First-principles data

Ru in place of one Al atom in the top plane of the Al/Ru-terminated RuAl(110) surface was studied in rev-vdW-DF2, where its vertical offset of Ru above the highest atoms of the clean substrate equals -0.02 angstrom, its off-centre displacement of the ruthenium atom equals 0.02 angstrom, its interatomic distance between Ru and the closest other Ru equals 2.55 angstrom, its Ru–Al nearest-neighbour distance equals 2.97 angstrom, its AIM atomic charge q_Ru equals -0.12 e and its Δr_max (host atoms) equals 0.10 angstrom.